DFT results

formula, space group, case, functional, remark, result
Ag1 Al1 Ga2 La1, I-4m2, -, LAK, -, energy of formation -0.52 eV per atom
SrAlO3, Pm-3m, on the lattice of SrFeO3, WC, -, density of states within about 0.2 eV of the Fermi level 0.781 states/eV per atom
La2MoO6, I-42m, at 3 GPa, HSE06, -, onset of strong absorption (10 per μm) 5.520 eV; reflectance at 589 nm 11.69 %; refractive index at 589 nm 2.039; extinction coefficient at 589 nm 0.000; refractive index at 193 nm 1.986; extinction coefficient at 193 nm 0.854
Au5 Mg1 Zn2, I4/mmm, -, WC, -, density of states within about 0.2 eV of the Fermi level 0.231 states/eV per atom
Al1 Au1 Se1 Te1, P4mm, -, SevenNet-l3i5 (machine-learned potential), -, energy of formation -0.20 eV per atom
F4 Gd3 O2, I4/mmm, -, PBEsol, -, density of states within about 0.2 eV of the Fermi level 1.578 states/eV per atom; spin polarisation near the Fermi level -92.63 %; shear modulus (Hill average) 55.43 GPa; Young's modulus (Hill average) 138.4 GPa; elastic constant C11 150.5 GPa; elastic constant C12 16.74 GPa
L12 MnPt3, Pm-3m, spins tetrahedral, PBEsol, doubtful, energy relative to the parallel start 51.10 meV per Mn atom
TaSnSe2, P63/mmc, -, HSE06, -, theoretical band gap 0.00 eV
Al2 Cu1 Ni2 Pt1, Amm2, -1.6% [001] uniaxial strain, HSE06, -, theoretical band gap 0.00 eV
BaSrTl4Te4, P2/m, -, LDA, -, volume 34.8 Å³ per atom
ThSi2-type YSi2, I41/amd, -, LDA, -, density of states within about 0.2 eV of the Fermi level 0.403 states/eV per atom
TaW7, P4/mmm, -, r2SCAN, -, volume 16.2 Å³ per atom
Br1 Cs3 O4 S1, P-43m, -, SevenNet-l3i5 (machine-learned potential), -, volume 29.2 Å³ per atom
F6 Mn1 Rb1 V1, P312, -, PBEsol, -, largest spin moment on one atom 4.422 μB
Cu4 Sc3, I4/mmm, (001)-plane biaxial strain: -1.6%, r2SCAN, -, "density of states within about 0.2 eV of the Fermi level 0.542 states/eV per atom; spin polarisation near the Fermi level 33.00 %; largest spin moment on one atom 0.350 μB; energy relative to the unstrained cell 3.251 meV/atom; mean in-plane stress, positive in tension -1.980 GPa"
MoSeTe, Pm, -0.5% biaxial strain in the (001) plane, r2SCAN+D3(BJ), -, lattice constant a 6.045 Å; lattice constant b 3.374 Å; lattice constant c 13.65 Å; density 7.218 g/cm³; mean distance to the nearest neighbour 2.622 Å; shortest distance from Mo to its first shell of neighbours 2.518 Å
O8 Pb1 Rb2 Se2, R-3m, -, PBEsol, -, energy of formation -1.27 eV per atom
Al1 Ni3 U2, P6_3/mmc, -, PBEsol, -, elastic constant C13 118.5 GPa; elastic constant C33 282.3 GPa; elastic constant C44 56.31 GPa; largest spin moment on one atom 0.809 μB; Poisson's ratio (Hill average) 0.336; longitudinal speed of sound in a polycrystal 4.214 km/s
Al2 Ba1 Nb1 O6, I-42m, under 2 GPa pressure, r2SCAN, -, lattice constant a 5.223 Å; lattice constant c 7.671 Å; density 6.035 g/cm³; mean distance to the nearest neighbour 2.011 Å; shortest distance from O to its first shell of neighbours 1.918 Å; longest distance from O to its first shell of neighbours 2.090 Å
rutile TaO2, P4_2/mnm, +0.75% [100] uniaxial strain, LAK, -, density of states within about 0.2 eV of the Fermi level 0.343 states/eV per atom
Bi5 In1 Ta3, P6/mmm, "under biaxial strain of -3% in the (10-10) plane, other dimensions fixed", CHGNet 0.3.0 (machine-learned potential), -, "energy relative to the unstrained cell 14.56 meV/atom; mean in-plane stress, positive in tension -3.058 GPa"
Au3 K1 Rb2 Sb2, R-3m, -, MACE-MPA-0 (machine-learned potential), -, energy of formation -0.46 eV per atom
O5 Ta2, Pnma, -, r2SCAN, -, median energy of the optical transitions 7.816 eV
Sc2VAsO8, I-4, +1% uniaxial strain along [001], LDA, doubtful, hole mass (harmonic mean over directions) 2.506 m_e
Cd1 Cu2 Ge1 S4, P1, -, PBEsol, doubtful: the gap is so narrow that the bands may be inverted, hole mass (harmonic mean over directions) 0.203 m_e
C1 Ta3, Cmcm, -, r2SCAN, -, density of states within about 0.2 eV of the Fermi level 0.425 states/eV per atom
Mn4 Rh1 Ta5, P4/mmm, -, PBEsol, -, lowest optical phonon at the zone centre (negative if imaginary) 44.00 cm⁻¹
ordered In0.6Ga0.4P0.8As0.2, I-4m2, under 6 GPa pressure, HSE06, -, volume 22.3 Å³ per atom
Co3 Ir1 Ni2 Ta2, Cmmm, -, r2SCAN, -, net moment 0.23 μB per atom
F6 Mg1 Ti1, P-31c, -, vdW-DF-cx, -, theoretical band gap 4.90 eV
C4 Ge1 Nb2 Ti1, P3m1, -, MACE-MPA-0 (machine-learned potential), -, elastic constant C44 44.16 GPa; Poisson's ratio (Hill average) 0.400; longitudinal speed of sound in a polycrystal 5.955 km/s; transverse speed of sound in a polycrystal 2.433 km/s; elastic Debye temperature 347.4 K
Li2 Pb1 Sn1, F-43m, -, SevenNet-0 (machine-learned potential), -, volume 24.1 Å³ per atom